Simulation summary

BaSrSnTiO$_6$ (space group Pmmm) / MACE-MPA-0 (machine-learned potential) (remark: doubtful: the cell and its end members may not have kept one structure) / formation energy referenced to the P4/mmm phases of Ba$_2$SnTiO$_6$ and Sr$_2$SnTiO$_6$ 2.776 meV per atom